Calculated properties

Crystal  System  Functional  Remark  Result
low-density a-InGaZnO₄ model with ρ = 4.75 g·cm⁻³  O atom (bonded to 1 In and 2 Zn; to 2 In and 2 Zn without the defect; 2.21 Å from the defect) at interstitial H (charge -1; as a hydroxyl; nearest metals In at 2.5 Å, Zn at 2.6 Å, In at 2.8 Å, Zn at 2.8 Å and Zn at 2.8 Å)  LAK on r²SCAN geometries  such values missed their lab check; a learned potential made the glass; metals trap two of the electrons, and in HSE06 such forms are almost never as stable as charge +1; includes a lasting rearrangement of the glass  ¹⁷O QCC (C_Q) -3.33 MHz
a-InGaZnO (In:Ga:Zn = 3:1:1)  O atom (bonded to 1 In and 2 Ga; 3.77 Å from the defect) at interstitial H (charge +1; as a hydroxyl; nearest metals In at 2.6 Å, In at 2.7 Å, In at 2.8 Å, Ga at 2.8 Å and In at 3.0 Å)  r2SCAN  such values missed their lab check; a learned potential made the glass  ¹⁷O QCC (C_Q) 4.61 MHz; asymmetry parameter η of the electric field gradient tensor 0.26